First-principles data

## reaction Mo(N(CH3)2)4* → Mo(N(CH3)2)3* + N(CH3)2* on Mo(110) precovered with 9.1 NH per nm², supercell area of 1.75 nm²
harmonic transition-state theory on optB88-vdW//rev-vdW-DF2 results
remark: the same calculation in rev-vdW-DF2 missed its lab check on clean surfaces' barriers; the layer rearranges into a higher form than its reference, and a lower one may exist; the barrier may be too high, as the path starts above the reactants' lowest state; may be too fast, as any rise to the separated fragments isn't counted
lg(k<sub>fwd</sub>/s⁻¹) at 200 °C: 5.4
lg(k<sub>fwd</sub>/s⁻¹) at 300 °C: 6.6
lg(k<sub>fwd</sub>/s⁻¹) at 400 °C: 7.5

## gaseous HCl⁻, doublet, in loosely held pieces, anion of: hydrogen chloride
ωB97X-D3(BJ) results
remark: the ion is at best metastable
net Hirshfeld charge on the Cl atom: -0.77 e
net Hirshfeld charge on the H atom: -0.23 e
unpaired spin population on chlorine from Hirshfeld analysis: 0.28
unpaired spin population on hydrogen from Hirshfeld analysis: 0.72

## Cu/o-Hf<sub>0.5</sub>Zr<sub>0.5</sub>O<sub>2</sub>/Cu stack in short circuit ((001)-oriented Pca2_1 film, (110)-oriented metal), 8 cation planes in the ordered alloy film, lattice mismatch taken up by straining the fcc copper, sharp-interface monodomain model, polarization relative to the cubic fluorite parent
r²SCAN+rVV10 results
remark: not checked against measurements
fraction of the bulk out-of-plane polarization retained at the center of the film: 108 %

## O vacancy near the amorphous SiO<sub>2</sub>/amorphous InGaZnO<sub>4</sub> interface, z = 5.3 Å into a-InGaZnO<sub>4</sub> (z = 0 at interface 2), bonding neighbors: 2 In, 2 Zn, E<sub>F</sub> = 0 at the a-InGaZnO<sub>4</sub> VBM, O<sub>2</sub> molecules as chemical potential reference
DFT-HSE06 results
remark: one site in one model; not checked against measurements
ΔE<sub>f</sub>, charge state 0: 3.48 eV